Ba$_{2}$CuO$_{2}$(BO$_{3}$) (space group Pnma, #62), no spin by r²SCAN -> formation energy -2.36 eV/atom
MnFe4In5O15 (space group Cmcm) by r2SCAN+U -> formation energy -1.85 eV/atom
Zn$_{2}$GeO$_{3}$ (space group P2$_{1}$/c, #14) by r²SCAN -> formation energy -1.52 eV/atom
Al$_{2}$ZrS$_{5}$ (space group I$\bar{4}$m2, #119) by r2SCAN+rVV10 -> formation energy -1.44 eV/atom
Ru$_{2}$InSb$_{5}$ (space group Cc, #9) by r2SCAN+rVV10 -> formation energy -0.16 eV/atom
BaZnSbTe4 (space group P2/c) by r²SCAN -> formation energy -0.77 eV/atom
FeGaAl$_{2}$ (space group P4$_{2}$/mnm, #136) by r²SCAN -> formation energy -0.20 eV/atom
Tl$_{4}$SnS$_{3}$ (space group P2$_{1}$/c, #14) by r2SCAN+rVV10 -> formation energy -0.41 eV/atom